Computed values

Calculations on a Sn-on-Bi substitution in Ba2SrNBi (space group P2/m, #10) (1 out of 6) with HSE (remark: doubtful) yield a net magnetic moment of the simulation cell (spin only) of 0.250 μB and a largest atomic spin magnetic moment of 0.046 μB. With PET-OMat-S (machine-learned potential), we obtain for ReGe5N6O3 (space group P1, #1) (middle dopant–dopant configuration) an energy of the pair relative to the two isolated defects of -0.096 eV. Calculations on a 2D sheet of ZrSn2S6 (space group P-31m, #162) (number of layers: 2) with HISS+SOC (remark: doubtful) yield a hole effective mass (harmonic mean over directions) of 0.572 mₑ. With HISS, we obtain for a (11-20) film of CaPtAl2 (about 9 Å thick (on the ordered crystal's own axes), with Mg for the outermost Al) an electronic density of states near the Fermi level (within about 0.2 eV) of 0.430 states/eV per atom. With HSE, we obtain for a Pb-on-In substitution in Y3Ru2In (space group P4/mmm, #123) (1 out of 4) an electronic density of states near the Fermi level (within about 0.4 eV) of 0.399 states/eV per atom. Calculations on a (100)-oriented Zr2CoGe surface (space group P2_1/m, #11) (film 10.1 angstroms in thickness) with HISS yield an electronic density of states near the Fermi level (within about 0.2 eV) of 0.475 states/eV per atom. With GGA-PBEsol, we obtain for a Bi-on-Si substitution (next to 1 Rh, 1 Si and 7 Y) in Y3RhSi3 (space group P-1, #2) (1 out of 12) a substitutional energy of 0.74 eV. With r²SCAN, we obtain for K6AsBi (space group P-6m2, #187) a theoretical E_g of 0.44 eV. Calculations on a neutral Ni vacancy in Ni2Si3 (space group P6_3/mmc, #194) (40-site supercell) with HSE12s yield an electronic density of states near the Fermi level (within about 0.4 eV) of 0.220 states/eV per atom. Calculations on AgAlTe2 (space group I-42d) with GGA-PBEsol yield a formation enthalpy of -0.30 eV/atom. Calculations on Nb5W3 (space group Cmmm, #65) with r²SCAN yield a bulk elastic modulus of 222 GPa. With GGA-PBEsol, we obtain for a (100)-oriented CaHfIr surface (space group P4/nmm, #129) (film 9.0 angstroms in thickness) a specific surface energy of 1.30 J m⁻². Calculations on CaGa2Al (space group Pnma) with r²SCAN yield a formation enthalpy of -0.47 eV/atom. With HISS, we obtain for the (001) surface of Pd3CuZn (space group Cmcm) (8.1 Å film) an electronic density of states near the Fermi level (within about 0.2 eV) of 0.196 states/eV per atom. Calculations on the (11-20) surface of MgHgZn2S4 (space group R3m) (3.9 Å film) with HSEsol (remark: doubtful: it includes the strain energy of another functional's geometry) yield a specific surface energy of 0.36 J m⁻². With GFN1-xTB (tight binding), we obtain for TiVN (space group Cmmm, #65) a Ti2N–V2N mixing energy (P42/mnm endmembers as reference) of -489.3 meV per atom. Calculations on AgTe3I (space group Pmna, #53) with GGA-PBEsol yield a theoretical largest gap near E_F of 0.715 eV and a theoretical E_gap (HOMO-LUMO) of 0.715 eV. With mBEEF, we obtain for a 2D sheet of HgTeCl (space group P-1, #2) (number of layers: 3) a theoretical E_g of 1.00 eV. With HSEsol, we obtain for a Ga-on-Zn substitution in Ti3WZn2 (space group P4/mmm, #123) (1 out of 8) an electronic density of states near the Fermi level (within about 0.4 eV) of 0.560 states/eV per atom. Calculations on the (10-10) surface of La3FeAl3Si2 (space group P-62m) (12.2 Å film) with r2SCAN+rVV10 yield an electronic density of states near the Fermi level (within about 0.2 eV) of 0.320 states/eV per atom. Calculations on Co2PtNi6 (space group C2/m, #12) with PET-OMat-S (machine-learned potential) yield a Hill-averaged shear modulus G_H of 91.07 GPa, a Young's modulus (Voigt–Reuss–Hill average) of 235.8 GPa, a polycrystalline Poisson's ratio ν (Hill average) of 0.294, a longitudinal sound velocity v_l (polycrystalline) of 5.390 km s⁻¹, a shear sound speed (polycrystalline) of 2.909 km s⁻¹ and a Debye temperature from elastic wave velocities of 429.5 K. With GGA-PBEsol, we obtain for Cs2NaLaBr4Cl2 (space group I4/mmm, #139) an ω_max(Γ) of the simulation cell of 250.7 1/cm. With r²SCAN, we obtain for a neutral Ti vacancy in Ti2CrCo (space group P4/mmm, #123) (32-site supercell) an electronic density of states near the Fermi level (within about 0.4 eV) of 0.734 states/eV per atom, a degree of spin polarisation around E_F of -37.21 %, a net magnetic moment of the simulation cell (spin only) of 14.55 μB and a largest atomic spin magnetic moment of 2.159 μB. With HSE, we obtain for the (010) surface of Sn3Si6C (space group Imm2) (3.9 Å film) (remark: doubtful: it includes the strain energy of another functional's geometry) a specific surface energy of 0.85 J m⁻². Calculations on an Ag-on-Pt substitution (next to 4 Co, 4 Mn, 2 Ni and 2 Pt) in Mn3Co2Pt2Ni5 (space group Pm, #6) (1 out of 4) with r²SCAN (remark: doubtful: the cell isn't fully relaxed) yield an electronic density of states near the Fermi level (within about 0.4 eV) of 0.605 states/eV per atom, a degree of spin polarisation around E_F of -44.27 %, a net magnetic moment of the simulation cell (spin only) of 38.41 μB and a largest atomic spin magnetic moment of 3.811 μB. With r²SCAN, we obtain for a (101)-oriented RaFAt surface (space group P4/nmm, #129) (film 8.3 angstroms in thickness) an ionisation energy of 4.26 eV. With HSE, we obtain for a Se-on-S substitution (site 1 of 2) in Sc4SiS3 (space group I4/mmm, #139) (1 out of 12) an electronic density of states near the Fermi level (within about 0.4 eV) of 0.298 states/eV per atom. With HSEsol+SOC, we obtain for Nb5In (space group P4/mmm) an electronic density of states near the Fermi level (within about 0.2 eV) of 0.633 states/eV per atom. With optB88-vdW, we obtain for the (010) surface of LiAlSe2 (space group Pna21) (16.5 Å film) (remark: doubtful: it includes the strain energy of another functional's geometry) a specific surface energy of 0.64 J m⁻². Calculations on a (100)-oriented Ca4Pd2N surface (space group I4/mmm, #139) (film 9.3 angstroms in thickness) with rev-vdW-DF2 (remark: doubtful: it includes the strain energy of another functional's geometry) yield a specific surface energy of 0.73 J m⁻². Calculations on a Pb-on-In substitution in Zr6PdIn (space group Pm-3, #200) (1 out of 4) with HSE yield an electronic density of states near the Fermi level (within about 0.4 eV) of 0.780 states/eV per atom. With GGA-PBEsol, we obtain for a slab model of the (11-20) surface of PtAg3 (film thickness ~8 Å, {110}-oriented with respect to the parent cubic axes, Cu in place of the outermost Ag) (remark: doubtful) an electronic density of states near the Fermi level (within about 0.2 eV) of 0.396 states/eV per atom.